Simulation summary

[DFT-r2SCAN] CuY2Si (P21/m): ΔH_f = -0.59 eV per atom
[DFT-r2SCAN] Pt2PdTe4 (C2/m): absorption cross section per unit volume of a small sphere in water from 400 to 700 nm = 24 μm²/μm³, absorption cross section per unit volume of a small sphere in water from 700 to 1350 nm = 4.0 μm²/μm³
[r2SCAN+rVV10] PaCs2I8 (C2/m): I 5p-band center vs. E_F (occupied states) = -2.55 eV
[DFT-r2SCAN] NbZr2Mg (C2/m): NN Zr–Nb separation = 2.93 Å, nearest-neighbour spacing d(Mg–Mg) = 3.03 Å